First-principles data

VSe (P63/mmc), -2% biaxial strain in the (0001) plane
functional: DFT-HSE06
remark: not the ground state; doubtful
theoretical energy gap: 1.37 eV

triclinic tungsten sulfide tetrabromide (P-1)
functional: HSE12s
theoretical energy gap: 2.12 eV

monoclinic SnGeSTe (Pm), -3% uniaxial strain along [010]
functional: DFT-PBEsol
theoretical energy gap: 0.19 eV

tetragonal Cd4SSe2Te (P-4m2), +1% uniaxial strain along [001]
functional: PBE0-1/3
theoretical energy gap: 2.57 eV

triclinic C12H10N2Te2 (P1), at 4.5 GPa
functional: DFT (LDA)
theoretical energy gap: 0.94 eV

Cu3Co5 (Pmm2)
functional: DFT-PBEsol
theoretical energy gap: 0.00 eV

CdAs2 (I4122), +0.8% biaxial strain in the (100) plane
functional: DFT-HSE06
theoretical energy gap: 0.87 eV
measured: unstrained CdAs2 (I4122): band gap 1.0 eV (298 K)

orthorhombic Zr3GaN (Cmcm), +2% uniaxial strain along [001], other dimensions held
functional: AM05
theoretical energy gap: 0.00 eV

In2O3 (C2/m), at 4 GPa
functional: DFT-HSE06
theoretical energy gap: 2.18 eV
measured: In2O3 (Ia-3) at ambient pressure: band gap 2.8 eV (indirect)

B1 lanthanum mononitride, at 3 GPa
functional: revTPSS
theoretical energy gap: 0.00 eV

tetragonal URh2Si2 (I4/mmm), +3.6% biaxial strain in the (110) plane, other dimensions held
functional: DFT-PBEsol
theoretical energy gap: 0.00 eV

tetragonal Ca3CuN2O (P4/mmm), +3% uniaxial strain along [001]
functional: DFT-HSE06
theoretical energy gap: 0.00 eV

Hf2Zr3N4 (P-3m1), at 12 GPa
functional: DFT-PBEsol
theoretical energy gap: 0.00 eV

Mg3Y2O6 (R3m)
functional: DFT-r2SCAN
theoretical energy gap: 2.68 eV

KCN5O2 (Cc)
functional: DD-RSH-CAM
theoretical energy gap: 6.62 eV

Cu2Al3 (P-3m1), +1.6% biaxial strain in the (10-10) plane, other dimensions held
functional: DFT-HSE06
theoretical energy gap: 0.00 eV

triclinic CsGaBr6 (P1)
functional: HSE06@PBE
theoretical energy gap: 3.38 eV

CdCr2Te4 (Fd-3m)
functional: DFT-PBEsol
theoretical energy gap: 0.00 eV

hexagonal Hf4Si2GeZn (P-6m2)
functional: DFT-HSE06
theoretical energy gap: 0.00 eV

InGaCdO4 (R3m), on the lattice of InGaZnO4
functional: r2SCANh
theoretical energy gap: 2.42 eV

tetragonal RuNi4Al5 (P4/mmm), +0.75% uniaxial strain along [001]
functional: DFT (LDA)
theoretical energy gap: 0.00 eV

cubic FrKLaAgCl6 (F-43m)
functional: RS-DDH
theoretical energy gap: 6.15 eV

monoclinic Sr2CoN2O8 (C2/m)
functional: DFT-HSE06
remark: doubtful: the step to a band edge, which was taken from another method's bands, may not hold here
theoretical energy gap: 3.29 eV

monoclinic Sn3Sc6Te11Se (Cm)
functional: DFT-HSE06
theoretical energy gap: 0.80 eV